Calculated properties

ordered Hf0.5Zr0.5O2 (space group Cmmm, No. 65), substitutional beryllium on the hafnium site by G0W0 from r2SCAN + r2SCAN relaxation energies (remark: the host's gap may be too narrow; the carriers probably lie mostly on the host's atoms; not converged with the cell's size; not checked against measurements) => transition level above valence band (+2/+1) 1.38 eV
4H-SiC(0001) slab whose top-layer Si atoms are each capped with a single H, etch step (*C)3Si• + ClF3(g) → (*C)3SiF + ClF2(g) (the dangling bond taking F from ClF3), 0.98 nm² cell by r2SCAN+rVV10 (remark: this method missed its lab check on barriers; a state is metallic, and so sensitive to the k-mesh; a structure isn't fully relaxed; no saddle was found; on the hexagonally stacked one of this polytype's two terraces; semilocal DFT tends to lower or remove radicals' barriers) => overall barrier (largest rise from any state to a later one, desorption included) 0.30 eV
WSi2 (space group I4/mmm), interstitial Os by r²SCAN (remark: not checked against measurements; may not be converged with the cell's size) => solution energy (against bulk Os) 6.55 eV
gas-phase dissociative electron attachment e⁻ + BCpMe2 → BMe2 + Cp⁻ by PBE0-D3(BJ)//ωB97X-D3(BJ) (remark: not checked against measurements) => thermochemical threshold energy at 0 K 1.80 eV